DFT results

When the (010) surface of CsMgInAs2 (C2/m) (6.6 Å thick) is calculated with AM05, the γ_surf is 0.48 J/m².
We ran r²SCAN on V_{Pd} (q = 0) (next to 6 Cu and 6 Pd) in Pd5Cu4 (I4/mmm) (27-atom simulation cell, Cu-rich chemical potentials) and found that its formation energy is 1.09 eV.
When the (010) surface of sodium ozonide (NaO3) (Imm2) (13.5 Å thick) is calculated with GGA-PBEsol, the γ_surf is 0.50 J/m².
When Cu3Ga8Ge4 (C2) is calculated with HSE, the theoretical band gap E_g is 0.00 eV.
When Sb_{Hg} in Li2HgBr4 (P-42m) (1-in-4 replacement) is calculated with PBEsol+D3(BJ) (remark: doubtful: it includes the strain energy of another functional's geometry), the substitution energy E_sub is 1.82 eV.
When Br_{Te} (4-fold site) in Pd3Te4 (C2/m) (1-in-16 replacement) is calculated with MACE-MPA-0 (machine-learned potential), the substitution energy E_sub is 0.04 eV.
When Y2InSn2 (P4/mbm) is calculated with r²SCAN, the lattice parameter a is 7.811 Å, the c is 4.420 Å, the density is 6.527 g/cm^3, the mean nearest-neighbour (NN) spacing is 2.995 Å and the shortest interatomic contact is 2.870 Å.
When the (010) surface of AgCoF4 (Cmmm) (10.9 Å film) is calculated with r²SCAN (remark: not the ground state), the E_vac − E_CBM is 6.76 eV.
When V_{Ni} (q = 0) (site 1 of 3) in TiNi7 (P-6m2) (24 atoms/cell) is calculated with r²SCAN, the average DOS within approximately ±0.4 eV of the Fermi level is 1.033 states/eV per atom, the spin polarisation near the Fermi level is -57.37 %, the total magnetic moment per cell is 6.318 Bohr magnetons and the maximum local spin moment is 0.719 Bohr magnetons.
When Mo substituting for Au in Au3Cu (Pm-3m) (1 in 24) is calculated with r²SCAN, the spin polarisation near the Fermi level is -4.92 %.
When Hg_{Zn} in Ag2ZnSiO4 (Pc) (1-in-4 replacement) is calculated with MS0 (remark: doubtful: it includes the strain energy of another functional's geometry), the substitution energy E_sub is 3.02 eV.
We ran OFR2 on Zn_{Ag} in Ni2AgIn3 (Cmmm) (1-in-6 replacement) and found that its average DOS within approximately ±0.4 eV of the Fermi level is 0.454 states/eV per atom.